DFT results

## bare (110)-oriented tungsten surface, surface W atom (bonded to 10 W, and to 2 C of the adsorbate; level with the adsorbate-free surface's top heavy atom; one of 2 alike) beside intact adsorbed pyrrole, surface coverage 0.88 nm⁻²
r²SCAN ΔSCF on r²SCAN+rVV10 geometries results
remark: its lab check passed, but had no case like this
Fermi-referenced W 4f7/2 XPS binding energy calibrated to a single measured peak: 30.98 eV
E_B(W 4f7/2) − E_B(substrate W 4f7/2): -0.41 eV
W 4f7/2 initial-state shift vs. the substrate line: -0.31 eV
final-state relaxation term in BE(W 4f7/2) − BE(substrate W 4f7/2): -0.10 eV